Calculated properties

AlBiO3 (space group R3m), +2.4% biaxial strain in the (0001) plane, other dimensions held by DFT-r2SCAN (remark: doubtful) → shortest Bi nearest-neighbour distance 2.239 Å, longest Bi bond length in the first coordination shell 2.239 Å